DFT results

r2SCAN shifted to the HSE06 gap predicts that Rb₃La₃PuO₈ (R-3m) has a zero-frequency electronic refractive index of 1.79, an electronic dielectric constant of 3.20, an index of refraction n for 589 nm light of 1.82, a Δn (long-wavelength limit) of 0.120, a birefringence value (Δn) at λ = 589 nm of 0.132 and an Abbe's number of 38. r2SCAN+rVV10 shifted to the HSE06 gap predicts that SrAg₂PbBr₆ (R-3) has a zero-frequency electronic refractive index of 2.02, an electronic dielectric constant of 4.07, an index of refraction n for 589 nm light of 2.09, a Δn (long-wavelength limit) of 0.035, a birefringence value (Δn) at λ = 589 nm of 0.040 and an Abbe's number of 19.